Computed values

* tetragonal cobalt digermanide (space group #136), (001)-plane biaxial strain: +1%: HSEsol+SOC cell volume per atom 15.9 Å³ per atom
* RuSe4 (space group C2/m), -1.5% biaxial strain in the (001) plane: rev-vdW-DF2 cell volume per atom 20.8 Å³ per atom
* tetragonal Ta2Ge (space group #139): r²SCAN+SOC cell volume per atom 17.0 Å³ per atom
* BaNiSe2O8 (space group R-3): SevenNet-0 (machine-learned potential) cell volume per atom 14.3 Å³ per atom
* tetragonal TaNbCo4Mo2 (space group #115), (001)-plane biaxial strain: +1%: PET-OMat-S (machine-learned potential) cell volume per atom 13.8 Å³ per atom
* trigonal TiW4Si3C8 (space group #156): PET-MAD-S 1.6 (machine-learned potential) cell volume per atom 11.8 Å³ per atom
* TaTi3 (space group I4/mmm): WC cell volume per atom 17.0 Å³ per atom
* tetragonal antimonyl bromide (space group #129): r²SCAN+D3(BJ) cell volume per atom 19.7 Å³ per atom